Calculated properties

ordered Bi₂S₀.₅Se₁.₅Te (space group C2/m, no. 12), two-dimensional (2D) nanosheet, 2-layer slab by rSCAN → electron affinity χ 4.86 eV